{"compound": "the aqueous cleavage of the Si-Si bond of SiHF-Si on an edge of a ten-atom cage cut from silicon and capped with H, as on a (100) face (a cluster model of silicon) by water", "system": "3 further explicit waters, in pure water, associative path", "method": "PBE0-D3(BJ)/SMD//B3LYP-D4", "remark": "this method missed its lab check", "Gibbs energy of the product complex relative to the separated reactants (25 °C) [kJ/mol]": -40.8}
{"compound": "monolayer of MoS2", "system": "one impact of a neutral 25 eV H atom, incident along the normal, on a line that passes 1.44 Å from S at the top and 1.89 Å from S at the top, slab at 0 K", "method": "PBEsol molecular dynamics", "remark": "not checked against measurements; one trajectory, not a mean", "number of the slab's bonds left broken": 0.00}
{"compound": "a-InGaZnO (In:Ga:Zn = 10:1:1)", "system": "O atom (neighbours Ga at 1.86 Å (which has 3 O), Zn at 2.08 Å (4 O), In at 2.20 Å (5 O), In at 2.39 Å (6 O); 2.21 Å from the defect) at an O vacancy (charge +1; the missing O was bonded to 2 Ga and 1 Zn; nearest metals Ga at 1.8 Å, Ga at 1.9 Å, Zn at 2.1 Å, Ga at 3.2 Å and In at 3.5 Å)", "method": "DFT-r2SCAN", "remark": "not checked against measurements; a learned potential made the glass; it may ionize in a larger cell; this form is never the stable one in HSE06", "isotropic ¹⁷O hyperfine coupling [MHz]": -64.4, "principal ¹⁷O hyperfine value (smallest in size) [MHz]": -56.3, "principal ¹⁷O hyperfine value (middle in size) [MHz]": -56.4, "principal ¹⁷O hyperfine value (largest in size) [MHz]": -80.4}
{"compound": "dissociative (e,2e) ionization of gas-phase MoCl5(AsH3) to AsH3⁺ and neutral MoCl5", "method": "r2SCAN-D4//ωB97X-D3(BJ)", "remark": "not checked against measurements", "thermochemical threshold energy at 0 K [eV]": 10.06}
{"compound": "hydroxylated α-Al2O3(0001) (15.3 bridging OH per nm²) with adsorbed HfI4", "system": "molecular adsorption, coverage 0.73 nm⁻²", "method": "rev-vdW-DF2//r2SCAN+rVV10", "remark": "not checked against measurements", "adsorption energy (negative if bound) [eV]": -2.52}
{"compound": "gaseous SbClBr2", "system": "name: dibromochloroantimony", "method": "ωB97X-D3(BJ)", "Sb-Cl distance [Å]": 2.322, "Sb-Br distance (center to ligand) [Å]": 2.467, "Br-Sb-Br angle [degrees]": 97, "smallest Br-Sb-Cl angle [degrees]": 97, "largest Br-Sb-Cl angle [degrees]": 98}
{"compound": "Si-F hydrolysis (aq., H3PO4-assisted, Si(SiH3)3-F cluster for post-halogen-etch Si)", "system": "explicit solvation by 3 extra waters, 1 molar etchant, direct channel, not via an adduct", "method": "r2SCAN-D4/SMD//B3LYP-D4", "remark": "this method missed its lab check; the change with temperature is unreliable", "log10 of the Eyring rate per bond in s⁻¹ (80 °C, 1 mol/L of etchant)": 1.0, "log10 of the Eyring rate per bond in s⁻¹ (160 °C, 1 mol/L of etchant)": 1.2}
{"compound": "a-InGaZnO (In:Ga:Zn = 5:1:3)", "system": "Zn atom (bonded to 4 O at 1.87 to 2.00 Å), melt-quench model no. 2, without defects", "method": "HSE06 on r2SCAN geometries", "remark": "such values missed their lab check; a learned potential made the glass", "quadrupole coupling C_Q of ⁶⁷Zn [MHz]": -23.0}
{"compound": "SiN(C(CH3)(NCH(CH3)2))(CH(CH3)2) adsorbed on Ni-terminated δ-Ni2Si(100) (axes b < a < c)", "method": "rev-vdW-DF2", "remark": "the surface itself rearranges", "shortest bond from adsorbate N to surface Ni [Å]": 1.95, "shortest bond from adsorbate Si to surface Ni [Å]": 2.29, "shortest bond from adsorbate Si to surface Si [Å]": 2.41, "longest C-C bond length within the adsorbate [Å]": 1.53, "longest C-N bond length within the adsorbate [Å]": 1.49, "N-Si bond length within the adsorbate [Å]": 1.79}
{"compound": "decomposition of chemisorbed SiI into iodine and silicon adatoms on Mo(110) pre-covered with 16.9 silicon atoms per nm²", "system": "lateral cell area: 1.12 nm²", "method": "RPBE//rev-vdW-DF2", "remark": "the surface itself rearranges; the barrier may be too high, as the path starts above the reactants' lowest state; the saddle has no imaginary mode on a rigid slab", "activation barrier from the adsorbed reactant [eV]": 0.49}
{"compound": "BCl3 on the Si(100)-(2×1):H surface, one H on every dimer atom", "system": "molecular adsorption, coverage 0.85 nm⁻²", "method": "r2SCAN+rVV10", "remark": "not checked against measurements", "adsorption energy (negative if bound) [eV]": -0.26}
{"compound": "the gas-phase dissociation ZnEt(NEt2) → ZnEt + NEt2", "method": "PBE0-D3(BJ)//ωB97X-D3(BJ)", "remark": "not checked against measurements", "bond dissociation energy at 0 K [eV]": 2.85}
{"compound": "an adlayer of atomic Zn on Rh(111)", "system": "1.01 nm² cell", "method": "optB88-vdW//rev-vdW-DF2", "remark": "not checked against measurements; lies above a mixture of thinner and denser layers in rev-vdW-DF2", "mean adsorption energy per adsorbate (negative if bound) (4.0 per nm²) [eV]": -1.72, "mean adsorption energy per adsorbate (negative if bound) (6.0 per nm²) [eV]": -1.75, "mean adsorption energy per adsorbate (negative if bound) (7.9 per nm²) [eV]": -1.76, "mean adsorption energy per adsorbate (negative if bound) (9.9 per nm²) [eV]": -1.79, "mean adsorption energy per adsorbate (negative if bound) (11.9 per nm²) [eV]": -1.80, "mean adsorption energy per adsorbate (negative if bound) (13.9 per nm²) [eV]": -1.84}
{"compound": "gas-phase PCl2Br fragmenting into PCl2 and atomic bromine", "method": "r2SCAN-D4//ωB97X-D3(BJ)", "remark": "not checked against measurements", "bond dissociation energy at 0 K [eV]": 2.62}
{"compound": "gas-phase reaction Rh(hfac)(C2H4)2 + H2 → RhH(C2H4)2 + Hhfac", "system": "hfac: hexafluoroacetylacetonato", "method": "PBE0-D3(BJ)", "remark": "not checked against measurements", "reaction enthalpy at 298 K [kJ/mol]": 139.0, "reaction entropy at 298 K and 1 bar [J/(mol K)]": 91}
{"compound": "H loss from cyclo[CH(O)CH2CH2CHCHCH2CH2CH]* to the surface, giving cyclo[C(O)CH2CH2CHCHCH2CH2CH]* + H*, on Cu(111)", "method": "non-spin-polarized r2SCAN+rVV10//rev-vdW-DF2 in VASP", "remark": "the same calculation in rev-vdW-DF2 missed its lab check; these minima needn't be the lowest", "forward barrier from the local minimum just before the transition state [eV]": 0.405, "reverse barrier from the local minimum just after the transition state [eV]": 0.842}
{"compound": "amorphous ternary oxide containing indium and zinc in a mole ratio of 1 to 1", "system": "Zn atom (neighbours O at 1.94, 1.97, 2.00 and 2.45 Å; H at 1.66 Å; nearest metal Zn at 2.68 Å; 1.66 Å from the defect) at interstitial H (charge 0; as H on metal; nearest metals Zn at 1.7 Å, In at 2.2 Å, Zn at 2.3 Å, In at 2.6 Å and Zn at 2.9 Å)", "method": "HSE06 on r2SCAN geometries", "remark": "a learned potential made the glass; the structure isn't a minimum in HSE06; the isotropic part lacks core polarization; this form is never the stable one in HSE06", "isotropic ⁶⁷Zn hyperfine coupling [MHz]": -28.7, "principal ⁶⁷Zn hyperfine value (smallest in size) [MHz]": -9.9, "principal ⁶⁷Zn hyperfine value (middle in size) [MHz]": -29.8, "principal ⁶⁷Zn hyperfine value (largest in size) [MHz]": -46.2}
{"compound": "the reaction cyclo[C(CH3)(SiI3)CHCHCHCH]* → cyclo[C(CH3)(SiI2)CHCHCHCH]* + I* on Si-terminated PtSi(011) (axes b < a < c)", "method": "RPBE//rev-vdW-DF2", "remark": "not checked against measurements", "reaction energy (each species adsorbed separately) [eV]": -1.17}
{"compound": "O2 adsorbed on Ir(111) precovered with 9.7 O per nm²", "system": "1.03 nm² cell", "method": "rev-vdW-DF2", "remark": "this method missed its lab check on clean surfaces; the layer rearranges into a higher form than its reference, and a lower one may exist; the search may have missed a lower arrangement of the layer", "adsorption energy (negative if bound) [eV]": -0.51, "change in adsorption energy from the clean surface (positive if weaker) [eV]": 1.08}
{"compound": "clean cobalt (0001) surface", "system": "reaction Hf(NMe2)4 → Hf(NMe2)3* + NMe2* (Hf(NMe2)4 = tetrakis(dimethylamido)hafnium) at a full inhibitor layer of (dimethylamino)trimethylsilane (bound by SiMe3(NMe2) → SiC5H14N* + ½ H2; 2.0 per nm²), slab cell with a surface area of 1.47 nm²", "method": "optB88-vdW//r2SCAN+rVV10", "remark": "not checked against measurements; a structure isn't fully relaxed; from a constrained structure, not a true saddle; the inhibitors move aside, over an unknown barrier", "transition-state energy (relative to the separated reactants) [eV]": 1.17, "activation barrier (from the adsorbed state) [eV]": 2.27}
{"compound": "an O vacancy in amorphous InGaZnO4 (cooled at 270 K/ps)", "system": "168-atom sample no. 2", "method": "HSE06 + transition-state theory with r2SCAN prefactors", "remark": "a learned potential made the glass; not checked against measurements; corrected for the glass's own relaxation", "activation energy of the defect's diffusivity (charge +2, 100 to 400 °C) [eV]": 1.58, "log10 of the diffusivity's Arrhenius prefactor in cm²/s (charge +2, 100 to 400 °C)": 0.8}
{"compound": "amorphous In2O3", "system": "In atom (bonded to 5 O; 3.54 Å from the defect) at interstitial H (charge -1; as a hydroxyl; nearest metals In at 2.6 Å, In at 2.7 Å, In at 3.0 Å, In at 3.1 Å and In at 3.2 Å)", "method": "HSE06 on r2SCAN geometries", "remark": "such values missed their lab check, which had only other elements; a learned potential made the glass; it may ionize in a larger cell; metals trap two of the electrons, and in HSE06 such forms are almost never as stable as charge +1; includes a lasting rearrangement of the glass", "quadrupole coupling C_Q of ¹¹⁵In [MHz]": 127}
{"compound": "the gas-phase dissociation AlMeEt → AlEt + CH3", "method": "B2GP-PLYP-D3(BJ)//ωB97X-D3(BJ)", "remark": "not checked against measurements", "bond dissociation energy at 0 K [eV]": 1.89}
{"compound": "the gas-phase reaction Mg(MeCp)2 → Mg(MeCp) + MeCp", "method": "CCSD(T)//PBE0-D3(BJ)", "remark": "not checked against measurements", "bond dissociation enthalpy at 298 K [kJ/mol]": 333.4}
{"compound": "wurtzite GaN with Y on 8.33% of the cation sites", "system": "(0001) film at 0% biaxial strain, one quasi-random Ga44Y4N48 cell, single domain", "method": "DFT-PBEsol", "remark": "the same calculation in r2SCAN+rVV10 missed its lab check", "piezoelectric constant d33,f of a clamped film (along its normal) [pm/V]": 3.51}
{"compound": "abstraction Si2H6(g) + H(g) → SiH3SiH2(g) + H2(g)", "method": "transition-state theory with Eckart tunneling on CCSD(T)//ωB97X-D3(BJ)", "remark": "this method's rates of abstraction were about tenfold off measurements", "log10 of the rate constant in cm³ molecule⁻¹ s⁻¹ (100 °C, high-pressure limit)": -11.7, "log10 of the rate constant in cm³ molecule⁻¹ s⁻¹ (200 °C, high-pressure limit)": -11.3, "log10 of the rate constant in cm³ molecule⁻¹ s⁻¹ (300 °C, high-pressure limit)": -10.9, "log10 of the rate constant in cm³ molecule⁻¹ s⁻¹ (400 °C, high-pressure limit)": -10.7}
{"compound": "rearranged form of bare β-Si3N4(0001)", "system": "recoil ejection of N from the surface, kick 25° from the outward normal at a random open azimuth to the N atom, which has 2 N-Si bonds to the surface and is outermost, 1.50 nm² cell at 0 K, one trajectory after a recoil of 9.981 eV", "method": "r2SCAN molecular dynamics", "rise of the N (at 5.5 fs) [Å]": 0.56, "rise of the N (at 10.93 fs) [Å]": 1.02, "rise of the N (at 19.22 fs) [Å]": 1.51, "rise of the N (at 32.82 fs) [Å]": 2.04, "rise of the N (at 53.47 fs) [Å]": 2.51}
{"compound": "monoclinic HfO2", "space_group": "P21/c", "system": "Pd on Hf's site, in its lowest form at each charge", "method": "DD-r2SCAN", "remark": "the supercell may bias an open shell's anisotropy; not checked against measurements", "slope of the formation energy with tensile biaxial strain in the (001) plane (charge -1, Fermi level at the valence band top) [meV/%]": -42, "slope of the formation energy with tensile strain under uniaxial stress along [100] (charge -1, Fermi level at the valence band top) [meV/%]": -77}
{"compound": "bare C54-TiSi2(001)", "system": "surface Ti atom (bonded to H and 8 Si, and to C and Ga of the adsorbate; 0.1 Å above the adsorbate-free surface's top heavy atom) beside intact adsorbed GaEt3, coverage 0.64 per nm²", "method": "r2SCAN on r2SCAN+rVV10 geometries", "remark": "the thin slab distorts; the surface is metastable, as it has a lower form; at best metastable, as a reacted form is lower", "Bader charge of Ti (ground state) [e]": 1.32, "Bader charge of Ti (with the core hole, counting its charge) [e]": 0.91}
{"compound": "Te-I", "system": "Br substitutional, chemical potentials referenced to the elemental phases", "method": "DFT-HSE06", "remark": "an unsure finite-size correction; not checked against measurements", "formation energy with Fermi level in mid gap [eV]": 0.23, "most stable charge with Fermi level in mid gap [e]": 1, "formation energy with Fermi level at valence band top (charge +1) [eV]": -0.14, "formation energy with Fermi level at valence band top (charge 0) [eV]": 0.35, "formation energy with Fermi level at valence band top (charge -1) [eV]": 0.92}
{"compound": "CH4 adsorbed on Si-terminated ZrSi2(021) (axes c < a < b)", "method": "rev-vdW-DF2", "remark": "this method missed its lab check on binding energies", "harmonic free energy of adsorption at 10 Pa (200 °C) [eV]": 0.66, "harmonic free energy of adsorption at 10 Pa (300 °C) [eV]": 0.80, "harmonic free energy of adsorption at 10 Pa (400 °C) [eV]": 0.95}
{"compound": "H interstitial at Si3N4/polar GaN interfaces", "system": "in amorphous Si3N4, 2.5 Å from interface 2 with N-face GaN(000-1), bonded to 1 N in charge state +1 and to 1 Si in charge state -1", "method": "HISS", "remark": "one site in one model; its depth differs with its charge; the same calculation in HSE06 missed its lab check", "transition level above valence band of GaN (+1/-1) [eV]": 3.73}